First-principles data

We ran r2SCAN meta-GGA on CmSiO4 (space group I41/amd, No. 141) and found that its sizes of spin moments (with spin-orbit coupling, Cm) is 5.77 μB and its net spin moment (with spin-orbit coupling) is 5.82 μB per formula unit.